Computed values

- strontium fluoride (SrF$_{2}$) (space group Fm$\bar{3}$m), fluorite phase, (111)[11$\bar{2}$] shear deformation with the remaining strain components free to relax: r²SCAN (remark: past the first instability in r2SCAN) separation of the strontium–fluorine neighbours most extended by the load when sheared to 24.5% strain 2.699 Å, separation of the strontium–fluorine neighbours most extended by the load when sheared to 28% strain 2.746 Å, separation of the strontium–fluorine neighbours most extended by the load when sheared to 31.5% strain 2.835 Å, separation of the strontium–fluorine neighbours most extended by the load when sheared to 32.4% strain 2.864 Å, separation of the strontium–fluorine neighbours most extended by the load when sheared to 33.2% strain 2.918 Å, separation of the strontium–fluorine neighbours most extended by the load when sheared to 35% strain 3.028 Å